Calculated properties

4H-SiC (P63mc), vacancy of C next to a vacancy of Si, on the hexagonal site of Si and the quasi-cubic site of C, net spin 2 μB at charge 0 and 1 μB at charge -1, in a metastable form at charge -1 | HSE (remark: the spin is unsure; such values missed their lab check) | emission width at 0 K (electron capture at charge 0): 0.36 eV | emission width at 0 K (hole capture at charge -1): 0.36 eV
alpha-Al2O3 (R-3c), substitutional Ru impurity at the Al site, net spin 1 μB at charge -4 and 0 μB at charge -5 | HISS + one-dimensional multiphonon theory with HSE06 coupling (remark: one charge is never the lowest (negative U); an unsure charge correction; the repulsion is overstated; such values missed their lab check badly, and real capture can be far faster) | direct multiphonon capture cross-section at 300 K (electron capture at charge -4): 2.3e-21 cm²
amorphous mixed oxide of indium, gallium and zinc in the atomic proportions 2:1:1, In atom (with a share of the trapped electrons; neighbours O at 2.14, 2.20, 2.26, 2.26 and 2.40 Å; nearest metal Zn at 2.85 Å; 2.25 Å from the defect) at an O vacancy (charge 0; the missing O was bonded to 2 In, 1 Ga and 1 Zn; nearest metals Zn at 1.4 Å, In at 2.3 Å, In at 2.4 Å, Ga at 2.4 Å and Zn at 3.5 Å) | r2SCAN ΔSCF (remark: not checked against measurements; a learned potential made the glass; it may ionize in a larger cell) | core-level In 3d binding-energy shift (relative to its element's mean in the defect-free film): -0.88 eV
prereaction complex for gas-phase formation of Rh(SiH2Cl)Cl2(CO)2 from RhCl(CO)2 and SiH2Cl2 by oxidative addition (OA), singlet | PW6B95-D3(BJ)//ωB97X-D3(BJ) (remark: not checked against measurements) | enthalpy at 298 K relative to the separated reactants: -74.4 kJ/mol
clean monoclinic HfO2(001) substrate after AlCl3 adsorption, coverage 0.95 per nm², intact | HSE06-D3//r2SCAN+rVV10 (remark: not checked against measurements; counts from the monomer, though the vapour can be largely dimers; the surface is metastable, as it has a lower form; at best metastable, as a reacted form is lower in r2SCAN+rVV10) | adsorption energy (negative if bound): -3.84 eV
bare W(110), reaction BuNH2 → C4H10N* + H* (by C-H scission; BuNH2 = butylamine), 1.13 nm² cell | RPBE//r2SCAN+rVV10 (remark: not checked against measurements) | reaction energy (from the separated reactants to the adsorbed products, with the surface annealed): -0.60 eV
a shorted capacitor of polar (Pca21) HfO2 (001) between SrO-ended SrVO3(001) electrodes, 8 cation planes thick, cubic perovskite SrVO3 strained to fit the film, abrupt single-domain model, polarization counted from cubic fluorite | HSE06 band edges on the r2SCAN+rVV10 line-up (remark: this method missed its lab check; the electrode is strained by up to 7.2%; sensitive to spin) | electron barrier (interface that the polarization points away from): 2.46 eV | electron barrier (interface that the polarization points toward): 2.97 eV | hole barrier (interface that the polarization points away from): 3.74 eV | hole barrier (interface that the polarization points toward): 3.23 eV
water-induced Si–C bond rupture facilitated by aqueous NH3 in the organosilicate low-k model compound Si(OH)3-CH3, 3 further explicit waters, etchant at 1 mol/L, associative path | PBE0-D3(BJ)/SMD//B3LYP-D4 (remark: this method missed its lab check; the change with temperature is unreliable) | log10 of the Eyring rate per bond in s⁻¹ (80 °C, 1 mol/L of etchant): -12.1
amorphous mixed oxide of indium, gallium and zinc in the atomic proportions 1:3:6, Zn atom (bonded to 4 O; 3.77 Å from the defect) at an O vacancy holding one H (charge -1; as H on metal; the missing O was bonded to 1 In, 2 Ga and 1 Zn; nearest metals Ga at 1.7 Å, Ga at 1.7 Å, Zn at 1.9 Å, In at 2.6 Å and Ga at 3.2 Å) | LAK on r2SCAN geometries (remark: such values missed their lab check; a learned potential made the glass; metals trap two of the electrons, and in HSE06 such forms are almost never as stable as charge +1) | quadrupole coupling C_Q of ⁶⁷Zn: 20.2 MHz
amorphous InGaZnO4 (cooled at 270 K/ps), In atom (bonded to 5 O and 1 H; to 6 O without the defect; 1.93 Å from the defect) at an O vacancy holding two H (charge +2; as one H on metal and a hydroxyl; the missing O was bonded to 2 In and 2 Ga; nearest metals Ga at 1.8 Å, In at 2.0 Å, Ga at 2.4 Å, In at 2.6 Å and In at 3.7 Å) | LAK on r2SCAN geometries (remark: such values missed their lab check, which had only other elements; a learned potential made the glass) | quadrupole coupling C_Q of ¹¹⁵In: -138 MHz
Th solute at the Σ9(221)[1-10] STGB in fcc Ir, substituting on the most compressed Ir site, one solute atom per 0.89 nm² | r²SCAN (remark: this method missed its lab check) | segregation energy from a substitutional site in bulk Ir (negative if bound): 0.02 eV
zinc-blende GaAs (F-43m), As interstitial, charge 0, spin 1/2, about Cs symmetry, nucleus: Ga with 4 As at 2.35 to 2.50 Å, 2.35 Å from the atom with the most spin | HSE (remark: the isotropic part lacks core polarization) | isotropic ⁶⁹Ga hyperfine coupling a: -48.7 MHz | axial ⁶⁹Ga hyperfine coupling b (A∥ = a + 2b): -1.82 MHz
Si:As (Fd-3m, [As] = 2.3×10²⁰ cm⁻³, 0.463% of Si sites), periodic array of neutral dopants, at the undoped r2SCAN lattice, no spin-orbit coupling | LAK on r2SCAN geometries (remark: not checked against measurements) | number of free electrons per dopant: 1
atomic H adsorbed on Ru(0001) precovered with 1.9 dmbd per nm², 1.59 nm² cell, dmbd: 2,3-dimethylbutadiene | RPBE//rev-vdW-DF2 (remark: the same calculation in rev-vdW-DF2 missed its lab check on clean surfaces; the clean surface's cell may differ in width) | change in adsorption energy from the clean surface (positive if weaker): 0.05 eV
Al-doped, O-deficient anatase TiO2 (2 Al_Ti + 1 V_O in 8 f.u.), lowest arrangement found, (101) film at +2% biaxial strain, space group P-1, the ideal anatase cell's axes, single domain at 0 K and fixed strain | r2SCAN+rVV10 with PBEsol's Born charges and ε∞ (remark: this method missed its lab check; for one orientation of the dopants) | mean static permittivity: 19.4 | static permittivity normal to the film: 15.6 | static permittivity along a: 16.1 | static permittivity along b: 23.4 | static permittivity along c: 18.8
gas-phase reaction OsCp2 + NH3 → OsCp(NH2) + CpH | transition-state theory on CCSD(T)//PBE0-D3(BJ) (remark: not checked against measurements; the saddle lies below the separated products; the barrier from the reactants' complex may be much higher) | log10 of the rate per molecule in s⁻¹ under 100 Pa of the co-reactant (200 °C): -21.9 | log10 of the rate per molecule in s⁻¹ under 100 Pa of the co-reactant (300 °C): -16.8 | log10 of the rate per molecule in s⁻¹ under 100 Pa of the co-reactant (400 °C): -13.8
beta-Si3N4, Au in an interstitial position, net spin 0 μB at charge +1 and 1 μB at charge 0 | DD-r2SCAN (remark: such values missed their lab check) | emission width at 0 K (electron capture at charge +1): 0.66 eV | emission width at 0 K (hole capture at charge 0): 0.61 eV
gas-phase silylation Cu(acac)2 + Si2H6 → Cu(SiH3)(acac) + SiH3OC(CH3)(CHC(CH3)(O)), acac: acetylacetonate | ωB97X-D3(BJ) | activation entropy at 298 K and 1 bar (from separated reactants, doublet path): -160.2 J/(mol K) | zero-point contribution to the activation enthalpy (from separated reactants, doublet path): 4.4 kJ/mol
the gas-phase dissociation TiCl(NH2)2 → Ti(NH2)2 + Cl | r2SCAN-D4//ωB97X-D3(BJ) (remark: not checked against measurements) | bond dissociation energy at 0 K: 5.12 eV
a-SiO2 (4.1 OH/nm²), reaction O-[C3H9Si]* + SiH2(NEt2)2 → O-SiH2(NEt2)* + [C3H9Si]NEt2 (SiH2(NEt2)2 = bis(diethylamino)silane) at a full inhibitor layer of (dimethylamino)trimethylsilane (bound by SiMe3(NMe2) + H* → SiC3H9* + C2H7N; 2.8 per nm²), less one molecule per cell,, 1.45 nm² cell | optB88-vdW//r2SCAN+rVV10 (remark: not checked against measurements; one patch of a glass that a learned potential made; the slab has a lower form) | reaction energy (from the separated reactants to the adsorbed products): 0.04 eV | reaction energy (from the separated reactants to the separated products): 0.08 eV
ZrO2:Y (Pca2₁, 6.25% cation-site substitution, 1.56% of O sites vacant for charge balance), (111) film at -2% biaxial strain, one quasi-random Zr30Y2O63 cell, lowest unconstrained path found for polarization reversal in 32 formula units | r2SCAN+rVV10 (remark: not checked against measurements) | switching barrier: 23.6 meV per formula unit
isolated neutral N–Sc diatomic system, lowest electronic state found, classical scattering by the repulsive part of the potential, N striking Sc at rest, by laboratory energy | scalar-relativistic r2SCAN (remark: not checked against measurements) | nuclear stopping cross section (at 131 eV): 93.4 eV Å²
Pca2_1 Hf0.5Zr0.5O2 (001) slab in vacuum (2 cation layers), polar axis c, Hf and Zr in alternate planes, in-plane lattice relaxed, with areas as cut, bare, faces named by its polarization as cut | PBEsol on r2SCAN+rVV10 geometries (remark: not checked against measurements; the film left that phase as it relaxed, and what it became depends on the search) | excess energy per surface area (mean of both faces, relative to the crystal): 0.742 J/m² | energy relative to the bulk monoclinic (P21/c) phase: 668.0 meV per cation | vacuum level at the polarization's positive face minus that at its negative face: 0.00 eV
wurtzite AlN with Zn on 12.5% of the cation sites and Zr on 12.5% of the cation sites, stress-free, one quasi-random Al36Zn6Zr6N48 cell | r2SCAN+rVV10 | longitudinal sound speed along c at open circuit: 8.84 km/s